Fe₃Rh (space group P4/mmm, #123), (110) face | r²SCAN | surface formation energy 2.46 J/m2
Au₄Y₃Zn₂ (space group Amm2, #38), (140) face | r²SCAN | surface formation energy 1.18 J/m2
Ge₅La₈Se (space group I4̄, #82), (211) face | r²SCAN | surface formation energy 0.94 J/m2
KInTe2 (space group I4/mcm), (301) surface | r²SCAN+rVV10 | surface formation energy 0.38 J/m2
Au7ZnAl2 (space group I4/mmm), (105) surface | r²SCAN | surface formation energy 0.85 J/m2
R-116 (C₂F₆) (space group C2/m, #12), (010) face | r²SCAN+D4 | surface formation energy 0.06 J/m2
Ge3As2Te6 (space group R-3m), (0001) surface | r²SCAN+rVV10 | surface formation energy 0.17 J/m2
FeCo2B (space group Pnma), (121) surface | r²SCAN | surface formation energy 2.68 J/m2
GdNi3 (space group R-3m), (0001) surface | r²SCAN | surface formation energy 1.55 J/m2
ScNi4Si (space group Cmmm), (201) surface, no spin | r²SCAN | surface formation energy 2.17 J/m2
AgTe₅ (space group Cmcm, #63), (023) face | r²SCAN+rVV10 | surface formation energy 0.36 J/m2
yttrium sesquitelluride (Y₂Te₃) (space group Fddd, #70), (102) face | r²SCAN | surface formation energy 0.48 J/m2